{"compound": "LiFeAs", "space_group": "P4/nmm", "system": "(100) surface, 7.6 Å film", "method": "PBEsol", "remark": "doubtful: it includes the strain energy of another functional's geometry", "surface formation energy [J m-2]": 1.4}
{"compound": "W", "system": "substitutional Ag atom, on 1 of 32 sublattice sites", "method": "PBEsol", "cell parameter a [Å]": 3.157, "average nearest-neighbor distance at the 8-coordinate dopant site [Å]": 2.775, "relative change in volume per atom [%]": 0.199}
{"compound": "SnZrTe4", "space_group": "P-3m1, no. 164", "system": "Nb at the Sn position, on 1 of 4 sublattice sites", "method": "PBE+D3(BJ)", "average DOS within approximately ±0.4 eV of the Fermi level [states/eV per atom]": 0.484}
{"compound": "(100) ordered Zr0.5Ti0.5Ge0.5Si1.5 surface", "space_group": "C2, no. 5", "system": "10.9 Å thin film", "method": "PET-OMat-S (machine-learned potential)", "surface formation energy [J m-2]": 1.4}
{"compound": "(110) ordered Hf0.5Ti0.5Si surface", "space_group": "P2_1/m, no. 11", "system": "15.1 Å thin film", "method": "PBE", "surface formation energy [J m-2]": 2.1}
{"compound": "ordered AlSe0.5S0.5", "space_group": "R3m, no. 160", "method": "r2SCAN+D3(BJ)", "remark": "doubtful: it includes the strain energy of another functional's geometry", "E_form [eV per atom]": -0.9}
{"compound": "(001) Si surface", "system": "H-passivated thin film, t = 20.4 Å", "method": "MACE-MPA-0 (machine-learned potential)", "surface formation energy with respect to the bulk and H2 molecules [J m-2]": 0.525}
{"compound": "(11-20) HgCd2SeTe2 surface", "space_group": "P3m1, no. 156", "system": "9.0 Å thin film", "method": "PBEsol", "electron affinity χ [eV]": 4.2}
{"compound": "ReVMo2S8", "space_group": "Pmm2, no. 25", "system": "neutral Mo vacancy defect (site 2 of 2), 24-atom cell, μi = μi(pure element)", "method": "PET-OMat-S (machine-learned potential)", "remark": "doubtful: it includes the strain energy of another functional's geometry", "formation energy E_f [eV]": 5.7}
{"compound": "ordered SnS1.5Te0.5", "space_group": "Ima2, no. 46", "system": "neutral S vacancy defect (site 2 of 2), 24-atom simulation cell", "method": "r2SCAN", "mean radial displacement of the defect's first coordination shell (positive outward) [Å]": 0.132, "largest displacement magnitude among host-lattice atoms [Å]": 0.533}
{"compound": "(11-20) In2Y3N5 surface", "space_group": "R-3m, no. 166", "system": "5.2 Å thin film", "method": "PBE", "electron affinity χ [eV]": 3.4}
{"compound": "Al3B5N8", "space_group": "Cm, no. 8", "system": "O at the N position (site 4 of 6), on 1 of 16 sublattice sites", "method": "PBEsol", "substitution energy [eV]": -0.6}